DFT results

TaTi2Mo3Al2 in C2 / rVV10 (remark: doubtful: it includes the strain energy of another functional's geometry) / enthalpy of formation: -0.22 eV atom⁻¹
V3SnN in Pm-3m / hybrid DFT (HSE06) (remark: doubtful: it includes the strain energy of another functional's geometry) / enthalpy of formation: -0.56 eV atom⁻¹
BaSrAlTaO6 in F-43m / DFT (r2SCAN) / enthalpy of formation: -3.37 eV atom⁻¹
β-TeO3 / DFT (r2SCAN) (remark: doubtful: two programs disagree under PBEsol) / enthalpy of formation: -1.01 eV atom⁻¹ [observed: formation enthalpy -352 kJ/mol]
half-Heusler HfCoBi in F-43m / RPA@r2SCAN / enthalpy of formation: -0.38 eV atom⁻¹
CsIrSe2 in R-3m / DFT (r2SCAN) / enthalpy of formation: -0.72 eV atom⁻¹
PtCuGa2 in I-4m2 / DFT (LDA) / enthalpy of formation: -0.35 eV atom⁻¹
Ba4SrO5 in I4/m / TPSS (remark: doubtful: it includes the strain energy of another functional's geometry) / enthalpy of formation: -2.62 eV atom⁻¹
AgCu2Al in I4/mmm / DFT (LDA) / enthalpy of formation: -0.11 eV atom⁻¹
TiVCSi in P-3m1 / DFT (r2SCAN) / enthalpy of formation: -0.75 eV atom⁻¹
Ba2Mg3CdSb4 in C222 / MACE-MPA-0 (machine-learned potential) / enthalpy of formation: -0.66 eV atom⁻¹
BaZnPH in P3m1 / RPA@r2SCAN / enthalpy of formation: -0.82 eV atom⁻¹
Ti5Ni3 in P4/mmm / WC (remark: doubtful: it includes the strain energy of another functional's geometry) / enthalpy of formation: -0.32 eV atom⁻¹
Mo2GeSn in R-3m / DFT (r2SCAN) / enthalpy of formation: 0.80 eV atom⁻¹
Mn2RuSi in F-43m / DFT (LDA) (remark: doubtful: it includes the strain energy of another functional's geometry) / enthalpy of formation: -0.13 eV atom⁻¹
HgZn3Se4 in P3m1 / DFT (LDA) / enthalpy of formation: -0.54 eV atom⁻¹